Computed values

At the DFT-r2SCAN level, NbNi (space group P4/mmm, No. 123) shows a ΔEf of -0.13 eV per atom. In experiments on NbNi (phase not stated), the formation enthalpy is -45.2 kJ/mol, or -0.234 eV/atom. According to PET-MAD-S 1.6 (machine-learned potential), Ca4PbTe5 (space group I4/mmm, No. 139) has a frequency of the lowest Γ-point optical mode (negative values denote imaginary frequencies) of 29.41 1/cm. According to DFT-PBEsol, the (010) surface of BaIn (space group Cmcm, No. 63) (6.2 Å film) has an E_surf of 0.40 J m⁻². According to HISS+SOC, the (001) surface of Ta2WMn (space group Pmma) (8.8 Å film) has a density of states within about 0.2 eV of the Fermi energy of 0.447 states/eV per atom.